{"compound": "InGaZnO4 quenched into the amorphous state at 3 K ps⁻¹", "system": "metal with a share of the trapped electrons at interstitial H (charge -1; with two electrons trapped on metals)", "method": "LAK on r2SCAN geometries", "remark": "such values missed their lab check, which had only other elements; a learned potential made the glass; most sites may ionize in a larger cell; some sites aren't minima in HSE06; most sites include a lasting rearrangement of the glass; most sites are probably less stable than at charge +1", "absolute value of C_Q(¹¹⁵In), averaged over 33 In-occupied sites [MHz]": 304, "smallest absolute ¹¹⁵In quadrupole coupling constant C_Q among 33 sites where the atom is In [MHz]": 103, "magnitude of the ¹¹⁵In NQCC C_Q, highest of 33 In-occupied sites [MHz]": 505, "site-to-site variation in the absolute ¹¹⁵In quadrupole coupling constant C_Q (1σ, 33 indium sites) [MHz]": 95, "site-averaged magnitude of C_Q for ¹¹⁵In coordinated to 3 O (8 sites) [MHz]": 309, "site-averaged magnitude of C_Q for ¹¹⁵In coordinated to 4 O (18 sites) [MHz]": 333}
{"compound": "bixbyite In2O3", "system": "substitutional selenium impurity at the oxygen site (Se_O), net spin 1 μB at charge +5 and 0 μB at charge +4", "method": "HSE06", "remark": "it has rearranged away from the named sites; one charge is never the lowest (negative U); an unsure charge correction; the host also self-traps holes; such energies were too low in their lab check", "vertical optical ionization energy, hole to the valence band, initial charge state +5 [eV]": 1.13}
{"compound": "SiFI adsorbed on Mo/Si-terminated tetragonal MoSi2(110)", "method": "rev-vdW-DF2", "remark": "this method missed its lab check; some starts fell apart, so it may be short-lived", "formation energy relative to HF(g), SiH4(g), HI(g) and H2(g) [eV]": -3.23}
{"compound": "F-terminated Ge(111) with one F per top-layer Ge atom", "system": "etch step (*Ge)GeF3 + F(g) → *Ge• + GeF4(g) (F• breaking the last Ge-Ge back bond; once the site has reacted with 2 F2), 1.25 nm² cell", "method": "RPBE//r2SCAN+rVV10", "remark": "r2SCAN+rVV10 missed its lab check on barriers; an adsorbed atom starts beneath the surface; its electronic state is in doubt; no saddle was found; semilocal DFT tends to lower or remove radicals' barriers", "largest cumulative energy rise from any state to a later one on the reaction and desorption pathway [eV]": 0.00}
{"compound": "N dangling bond (backed by two Si) near the interface of Si3N4 on GaN(1-100)", "system": "3.4 Å into the amorphous Si3N4 from interface 2, total charge 0, reaction: N• + H2 → N-H + H", "method": "LC-ωPBE", "remark": "one path at one site in one model; the released atom ends up bonded, not free; more than one step, with one saddle converged; not checked against measurements", "E_TS − E_IS [eV]": 0.23}
{"compound": "diamond cubic Si", "system": "substitutional gold atom neighboring an iron interstitial defect (Au_Si–Fe_i), charge -1, spin 2, about Cs symmetry, nucleus: Fe with 9 Si at 2.41 to 2.88 Å and 1 Au at 2.53 Å, part of the defect and with the most spin", "method": "DD-PBE0 on HSE06 geometries", "remark": "transition-metal guests' couplings missed their lab check; the ground state is unsure; the orbital term is left out, and may be large", "A_iso(⁵⁷Fe) [MHz]": -2.13, "anisotropic ⁵⁷Fe hyperfine coupling constant b (A∥ = a + 2b) [MHz]": 1.17}
{"compound": "reaction Si2H6* → 2 SiH3* on Co/Si-terminated CoSi(100) precovered with 1.9 (Cp) per nm²", "system": "1.56 nm² cell", "method": "harmonic transition-state theory on rev-vdW-DF2", "remark": "this method missed its lab check on clean surfaces' barriers; it may split as it lands", "lg(k_fwd/s⁻¹) at 200 °C": 6.8, "lg(k_fwd/s⁻¹) at 300 °C": 7.8, "lg(k_fwd/s⁻¹) at 400 °C": 8.5}
{"compound": "ZrO2 in the tetragonal P42/nmc phase with 3.12% anion-site N substitution and compensating vacancies on 1.56% of the O sites", "system": "clamped to the polar phase's (001) plane at +2% biaxial strain, in its own lowest orientation, Zr32O61N2 cell", "method": "HSE06 on r2SCAN+rVV10 geometries", "remark": "not checked against measurements; the tetragonal cell is distorted, and is tetragonal only on average", "HOMO energy relative to the polar Pca2_1 film, anion-aligned [eV]": 0.28, "E_CBM − E_CBM(polar Pca21 film), aligned at the anions [eV]": 0.46}
{"compound": "InAs(001)-β2(2×4), clean", "system": "reaction Ga(C2H5)3(g) → Ga(C2H5)2* + C2H5* (dissociative adsorption; Ga(C2H5)2 goes to the As atom and C2H5 to the In atom) at a threefold atom at the trench's edge and the dimer atom that it bears (bare In and bare As), 2.96 nm² cell", "method": "HSE06-D3(BJ)//r2SCAN+rVV10", "remark": "r2SCAN+rVV10 missed its lab check on barriers", "activation energy with respect to the adsorbed reactant [eV]": 0.00, "saddle-point energy relative to the separated reactants [eV]": -1.20, "energy barrier of the reverse step [eV]": 0.46, "overall reaction barrier, maximum energy rise from any state to a subsequent state [eV]": 0.00}
{"compound": "MoP", "space_group": "P-6m2, hexagonal", "system": "Ga_i diffusion", "method": "r2SCAN", "remark": "not checked against measurements", "migration barrier within the (001) plane [eV]": 0.93, "E_m (3D) [eV]": 1.08, "highest saddle-point energy along the Ga diffusion path relative to bulk Ga [eV]": 6.36}
{"compound": "reaction HfCp2Cl2* + H* → HfCpCl2* + CpH* on Si-terminated HfSi(210) (axes b < c < a)", "method": "harmonic transition-state theory on optB88-vdW//rev-vdW-DF2", "remark": "the same calculation in rev-vdW-DF2 missed its lab check on barriers; the path may rise further; a lower path, on which other bonds change too, may exist; only an estimate, as no saddle converged", "log10(k_f/s⁻¹) at 200 °C, per site at unit coverages": -1.3, "log10(k_f/s⁻¹) at 300 °C, per site at unit coverages": 1.2, "log10(k_f/s⁻¹) at 400 °C, per site at unit coverages": 2.9, "log₁₀(k_−1/s⁻¹), reverse step, per site with θ = 1 for each reacting adsorbate, T = 300 °C": 1.4}
{"compound": "monoclinic ZrO2", "space_group": "P21/c", "system": "Ta on Zr's site next to a vacancy of O, charge +1, on the O site with 4 Zr at 2.15 to 2.27 Å, atom: Ta with 6 O at 1.94 to 2.24 Å, part of the defect", "method": "r2SCAN ΔSCF", "remark": "such values missed their lab check, which had only other elements; the frozen core may make Ta's shifts 10 to 20% too large", "ΔE_B(Ta 4f) relative to Ta_Zr (q = +1) [eV]": -1.08, "initial-state contribution to the Ta 4f core-level shift relative to substitutional Ta on the Zr site in charge state +1 [eV]": -0.64, "final-state component of the Ta 4f CLS (vs. Ta_Zr with q = +1) [eV]": -0.44}
{"compound": "unpassivated Ti(0001) surface", "system": "reaction CoCp(CO)2 → Co(C5H5)(CO)* + CO* (dissociative adsorption), 1.19 nm² cell", "method": "r2SCAN+rVV10", "remark": "r2SCAN+rVV10's magnetism here may be an artefact", "ΔE_ZPE of the TS with respect to the separated reactants [eV]": -0.09, "change in the product's energy relative to the separated reactants on including ZPE [eV]": -0.07}
{"compound": "Ru(0001) with 0.25 ML of O in hcp hollows, (2×2)", "system": "band of the symmetric Ru-O stretch of O bonded to Mo and two Ru (one mode per cell) at the reacting site after the step MoO2Cl2 → MoO2Cl* + Cl*, 1.0 nm² cell", "method": "rev-vdW-DF2", "remark": "such values missed their lab check in r2SCAN+rVV10; the product may have lower forms", "ω_harm [1/cm]": 417}
{"compound": "substitutional fluorine impurity (F_O) in an amorphous oxide of In and Zn in the atomic ratio 2:1", "system": "at an O site originally bonded to Zn at 1.87 Å, In at 2.04 Å, Zn at 2.05 Å", "method": "HSE06 (relaxed in HSE06)", "remark": "a learned potential made the glass; not checked against measurements; one site in one model; a lower form exists", "Fermi level, counted upwards from the conduction band minimum, at which the ion takes two electrons and parts into a neutral O vacancy and a distant ion (charge +1) [eV]": 0.71}
{"compound": "gaseous V(NtBu)F3", "system": "name: (tert-butylimido)trifluorovanadium", "method": "PBE0-D3(BJ)//ωB97X-D3(BJ)", "remark": "not checked against measurements; the double hybrid and the other functionals disagree", "vertical ionization potential [eV]": 10.41}
{"compound": "zinc blende Si0.5Ge0.5", "system": "germanium vacancy neighboring a germanium vacancy (V_Ge–V_Ge), an ordered alloy, net spin 0 μB at charge 0 and 1 μB at charge -1", "method": "HISS", "remark": "the same atoms are lower as another defect; the spin is unsure; may be a broken-symmetry spin state; other motions may carry the capture; such barriers missed their lab check, and real ones can be far lower", "Marcus activation energy for electron capture by the defect in charge state 0 [eV]": 0.19}
{"compound": "cubic perovskite SrTiO3", "system": "substitutional gallium impurity at the titanium site (Ga_Ti)", "method": "HSE06", "remark": "not checked against measurements", "highest stable charge q [e]": 1, "lowest stable net charge [e]": -1}
{"compound": "polar orthorhombic (Pca21) HfO2 with Na on 6.25% of the cation sites and compensating vacancies on 4.69% of the O sites", "system": "stress-free, one quasi-random Hf30Na2O61 cell, uniform polarization reversal with oxygen crossing the cation planes, through Pbcm", "method": "r2SCAN", "remark": "the same calculation in r2SCAN+rVV10 missed its lab check; real films switch at far lower fields", "intrinsic E_c from the steepest slope of the path (forward) [MV/cm]": 24.8, "E_c,int from the path's maximum slope, backward direction [MV/cm]": 19.8}
{"compound": "InP", "space_group": "F-43m, cubic", "system": "ordered alloy with beryllium at a site fraction x = 1/8 on the indium sublattice, neutral In7BeP8 cell of symmetry F-43m, in tension along [111], other stresses relaxed", "method": "r2SCAN", "remark": "not checked against measurements; earlier instabilities weren't tested", "ideal strength in tension (first peak of the true stress vs. strain curve) [GPa]": 11.0, "engineering tensile strain at peak stress [%]": 18.9, "ideal tensile strength change (σ_alloy − σ_host)/σ_host [%]": -12.4}
{"compound": "the aqueous cleavage of the Si-O bond of SiF2-O in the ring SiF2O(SiH2O) (a cluster model of strained SiO2) by water (helped by H3PO4)", "system": "3 further explicit waters, etchant at 1 mol/L, an alternative to the lowest path found, associative path", "method": "r2SCAN-D4/SMD//B3LYP-D4", "remark": "this method missed its lab check; rough, as a constrained structure stands in for a saddle", "activation free energy at 25 °C (largest rise from the reactants or any earlier minimum) [kJ/mol]": 25.0}
{"compound": "reaction Co(iPr-amd)2(g) + 2 SiH3Cl(g) → CoSi2(s) + 4 CH3CCH(g) + 2 CH3CN(g) + 8 H2(g) + N2(g) + 2 HCl(g)", "system": "iPr-amd: N,N'-diisopropylacetamidinate", "method": "optB88-vdW//rev-vdW-DF2", "remark": "this method missed its lab check, putting depositions too far uphill", "ZPE-uncorrected reaction energy (electronic energies only) [eV]": 12.44, "reaction free energy ΔG(T = 200 °C, p_i = 1 bar for each gas) [eV]": 0.78, "reaction free energy ΔG(T = 300 °C, p_i = 1 bar for each gas) [eV]": -1.24, "reaction free energy ΔG(T = 400 °C, p_i = 1 bar for each gas) [eV]": -3.26}
{"compound": "TiN", "space_group": "Fm-3m, cubic", "system": "decohesion at a (100) layer of carbon atoms substituting for nitrogen, 2.79 C per nm² or 1 per 4 primitive cells of the plane, neutral cell, cut between atomic planes 2.12 Å apart, with Ti and N outermost on both sides", "method": "PBEsol on rescaled r2SCAN geometries", "remark": "not checked against measurements", "change in unrelaxed cleavage energy per C atom with respect to the pristine crystal [eV]": 0.30, "ideal cleavage strength (rigid separation, estimated at the opening where the r2SCAN stress peaks) [GPa]": 34.2, "peak traction change Δσ_max/σ_max,0 relative to the pure crystal (estimated at the r²SCAN peak opening) [%]": 1.9}
{"compound": "the reaction Ni(CH2CHCH2)(Cp)* → Ni(cyclo[CCHCHCHCH])(CH2CHCH2)* + H* on Si-terminated NiSi2(111) precovered with 5.2 H per nm²", "system": "1.15 nm² cell", "method": "RPBE//rev-vdW-DF2", "remark": "DFT didn't follow the whole path", "transition-state energy relative to the adsorbed reactant [eV]": 1.04, "saddle-point energy with respect to the gaseous reactant [eV]": 0.87, "transition-state destabilisation relative to the clean surface, both energies referenced to the gas (positive = less stable) [eV]": 0.14}